Calculated properties

rev-vdW-DF2 gives the band of the C-H stretch of CH bonded to two C and Mo (one mode per cell) at the reacting site before the step C5H5* → C5H4* + H* (earlier: Cp is adsorbed alone) on clean Mo(110) surface (supercell cross-section 1.1 nm²) (remark: not checked against measurements) an IIR per cell (E ⊥ surface) of 0.0 km/mol.